First-principles data

half-Heusler ScNiSb, free holes by HSE06 + spin-orbit coupling -> thermoelectric power at room temperature and a carrier density of 1e+18 cm⁻³ 446 μV/K, thermoelectric power at room temperature and a carrier density of 1e+19 cm⁻³ 254 μV/K, thermoelectric power at room temperature and a carrier density of 1e+20 cm⁻³ 100 μV/K, thermoelectric power at room temperature and a carrier density of 1e+21 cm⁻³ 29 μV/K
CuCd2InS4 (I-42m), free holes by HSE06 + spin-orbit coupling -> thermoelectric power at room temperature and a carrier density of 1e+18 cm⁻³ 618 μV/K, thermoelectric power at room temperature and a carrier density of 1e+19 cm⁻³ 421 μV/K, thermoelectric power at room temperature and a carrier density of 1e+20 cm⁻³ 230 μV/K, thermoelectric power at room temperature and a carrier density of 1e+21 cm⁻³ 75 μV/K
WMo3Se8 (P-6m2), n-type carriers by r²SCAN + spin-orbit coupling (remark: The undoped crystal's own electrons and holes change the coefficient by 10 μV/K or more up to 10¹⁸ per cm³ at 900 K, and the second set's often at heavier doping and lower temperature too. Those values hang on the gap, and on giving electrons and holes the same relaxation time. r2SCAN usually makes a gap too narrow) -> thermoelectric power at room temperature and a carrier density of 1e+18 cm⁻³ -574 μV/K, thermoelectric power at room temperature and a carrier density of 1e+19 cm⁻³ -378 μV/K, thermoelectric power at room temperature and a carrier density of 1e+20 cm⁻³ -192 μV/K, thermoelectric power at room temperature and a carrier density of 1e+21 cm⁻³ -80 μV/K
B2 BaS, free holes by r²SCAN + spin-orbit coupling -> thermoelectric power at room temperature and a carrier density of 1e+18 cm⁻³ 597 μV/K, thermoelectric power at room temperature and a carrier density of 1e+19 cm⁻³ 400 μV/K, thermoelectric power at room temperature and a carrier density of 1e+20 cm⁻³ 211 μV/K, thermoelectric power at room temperature and a carrier density of 1e+21 cm⁻³ 77 μV/K
DyCuSn (P63/mmc), free holes by HSE -> thermoelectric power at room temperature and a carrier density of 1e+18 cm⁻³ -3 μV/K, thermoelectric power at room temperature and a carrier density of 1e+19 cm⁻³ -3 μV/K, thermoelectric power at room temperature and a carrier density of 1e+20 cm⁻³ -3 μV/K, thermoelectric power at room temperature and a carrier density of 1e+21 cm⁻³ -5 μV/K
LiAgV2O4F4 (P2/c), free holes by r²SCAN + spin-orbit coupling (remark: The holes are so heavy that they may hop rather than move in bands, which the calculation assumes) -> thermoelectric power at room temperature and a carrier density of 1e+18 cm⁻³ 804 μV/K, thermoelectric power at room temperature and a carrier density of 1e+19 cm⁻³ 606 μV/K, thermoelectric power at room temperature and a carrier density of 1e+20 cm⁻³ 407 μV/K, thermoelectric power at room temperature and a carrier density of 1e+21 cm⁻³ 208 μV/K
P2TeSe6 (R3), free holes by HSE06 + spin-orbit coupling -> thermoelectric power at room temperature and a carrier density of 1e+18 cm⁻³ 618 μV/K, thermoelectric power at room temperature and a carrier density of 1e+19 cm⁻³ 420 μV/K, thermoelectric power at room temperature and a carrier density of 1e+20 cm⁻³ 228 μV/K, thermoelectric power at room temperature and a carrier density of 1e+21 cm⁻³ 83 μV/K
ErAgPb (P-62m), n-type carriers by r²SCAN + spin-orbit coupling (remark: The undoped crystal's own electrons and holes change the coefficient by 10 μV/K or more up to 10²⁰ per cm³ at 300 K, up to 10²¹ at 600 K and up to 10²¹ at 900 K, and the second set's often at heavier doping and lower temperature too. Those values hang on the overlap, and on giving electrons and holes the same relaxation time. r2SCAN can close a real gap. In the DFT code and without spin-orbit coupling, HSE06 gives these bands no gap) -> thermoelectric power at room temperature and a carrier density of 1e+18 cm⁻³ -14 μV/K, thermoelectric power at room temperature and a carrier density of 1e+19 cm⁻³ -14 μV/K, thermoelectric power at room temperature and a carrier density of 1e+20 cm⁻³ -14 μV/K, thermoelectric power at room temperature and a carrier density of 1e+21 cm⁻³ -9 μV/K
CsLaS2 (R-3m), free holes by r²SCAN + spin-orbit coupling -> thermoelectric power at room temperature and a carrier density of 1e+18 cm⁻³ 696 μV/K, thermoelectric power at room temperature and a carrier density of 1e+19 cm⁻³ 499 μV/K, thermoelectric power at room temperature and a carrier density of 1e+20 cm⁻³ 308 μV/K, thermoelectric power at room temperature and a carrier density of 1e+21 cm⁻³ 140 μV/K
LiNbO3-type ZnGeO3 (R3c), n-type carriers by r²SCAN + spin-orbit coupling -> thermoelectric power at room temperature and a carrier density of 1e+18 cm⁻³ -319 μV/K, thermoelectric power at room temperature and a carrier density of 1e+19 cm⁻³ -140 μV/K, thermoelectric power at room temperature and a carrier density of 1e+20 cm⁻³ -38 μV/K
TlBF4 (Pnma), free holes by HSE06 + spin-orbit coupling (remark: The holes are so heavy that they may hop rather than move in bands, which the calculation assumes) -> thermoelectric power at room temperature and a carrier density of 1e+18 cm⁻³ 749 μV/K, thermoelectric power at room temperature and a carrier density of 1e+19 cm⁻³ 551 μV/K, thermoelectric power at room temperature and a carrier density of 1e+20 cm⁻³ 354 μV/K, thermoelectric power at room temperature and a carrier density of 1e+21 cm⁻³ 170 μV/K
C7H4N3OTl (P-1), free holes by r²SCAN + spin-orbit coupling (remark: The holes are so heavy that they may hop rather than move in bands, which the calculation assumes) -> thermoelectric power at room temperature and a carrier density of 1e+18 cm⁻³ 688 μV/K, thermoelectric power at room temperature and a carrier density of 1e+19 cm⁻³ 490 μV/K, thermoelectric power at room temperature and a carrier density of 1e+20 cm⁻³ 291 μV/K, thermoelectric power at room temperature and a carrier density of 1e+21 cm⁻³ 93 μV/K
zircon ThGeO4, n-type carriers by r²SCAN + spin-orbit coupling -> thermoelectric power at room temperature and a carrier density of 1e+18 cm⁻³ -416 μV/K, thermoelectric power at room temperature and a carrier density of 1e+19 cm⁻³ -225 μV/K, thermoelectric power at room temperature and a carrier density of 1e+20 cm⁻³ -76 μV/K
PtSe4 (P21/c), electrons by HSE06 + spin-orbit coupling -> thermoelectric power at room temperature and a carrier density of 1e+18 cm⁻³ -7 μV/K, thermoelectric power at room temperature and a carrier density of 1e+19 cm⁻³ -10 μV/K, thermoelectric power at room temperature and a carrier density of 1e+20 cm⁻³ -38 μV/K, thermoelectric power at room temperature and a carrier density of 1e+21 cm⁻³ -38 μV/K
NbO2 (C2/m), n-type carriers by HSE06 + spin-orbit coupling -> thermoelectric power at room temperature and a carrier density of 1e+18 cm⁻³ -542 μV/K, thermoelectric power at room temperature and a carrier density of 1e+19 cm⁻³ -376 μV/K, thermoelectric power at room temperature and a carrier density of 1e+20 cm⁻³ -187 μV/K, thermoelectric power at room temperature and a carrier density of 1e+21 cm⁻³ -49 μV/K
Hg2Ge2AsP3 (C2), free holes by r²SCAN + spin-orbit coupling (remark: The undoped crystal's own electrons and holes change the coefficient by 10 μV/K or more up to 10¹⁸ per cm³ at 300 K, up to 10¹⁹ at 600 K and up to 10¹⁹ at 900 K, and the second set's often at heavier doping and lower temperature too. Those values, of which some even have their sign reversed, hang on the gap, and on giving electrons and holes the same relaxation time. r2SCAN usually makes a gap too narrow. HSE06 gives these bands a gap of 0.49 eV) -> thermoelectric power at room temperature and a carrier density of 1e+18 cm⁻³ 271 μV/K, thermoelectric power at room temperature and a carrier density of 1e+19 cm⁻³ 166 μV/K, thermoelectric power at room temperature and a carrier density of 1e+20 cm⁻³ 90 μV/K, thermoelectric power at room temperature and a carrier density of 1e+21 cm⁻³ 41 μV/K